| Formula | Space group | System | Theory | Remark | Result |
|---|---|---|---|---|---|
| Ba2ZrTe4 | I4/mmm | -2.4% biaxial strain in the (001) plane | DFT (PBEsol) | doubtful | average DOS within approximately ±0.2 eV of the Fermi level 0.081 states/eV per atom |
| Ta3SeS5 | - | 2D sheet | DFT (PBEsol) | - | average DOS within approximately ±0.2 eV of the Fermi level 0.456 states/eV per atom |
| HgPbSe2 | P4/mmm | - | DFT (r2SCAN) | - | average DOS within approximately ±0.2 eV of the Fermi level 0.227 states/eV per atom; average v_F 7.219 10⁵ m/s |
| Au3Cu3Sn2 | Amm2 | -4.5% strain applied along the [010] axis | DFT (PBEsol) | - | average DOS within approximately ±0.2 eV of the Fermi level 0.266 states/eV per atom; strain energy per atom 6.247 meV per atom; uniaxial stress (+ tensile, − compressive) -2.701 GPa |